tetragonal SnSrO$_3$ in I4/mcm (biaxial ε$_∥$ = -3%, (100) plane) was studied in SevenNet-l3i5 (machine-learned potential), where its strain energy equals 22.73 meV/atom and its mean in-plane stress σ$_∥$ (positive = tensile) equals -9.279 GPa.
Within RPBE, Ga2S2Se in P-3m1 (at 4 GPa) is found to have a density of states N(E) averaged over approximately E$_F$ ± 0.2 eV of 0.405 states/eV per atom.